At the DFT-PBEsol level, rhombohedral ScAlN2 (R-3m) shows an energy relative to the R-3m order with 25% unlike pairs of -0.385 meV/atom.
At the MACE-MPA-0+D3(BJ) (machine-learned potential) level, rhombohedral MgZnO2 (R-3m) (R-3m order with 38% unlike pairs) shows an energy relative to the R-3m order with 25% unlike pairs of -2.458 meV/atom.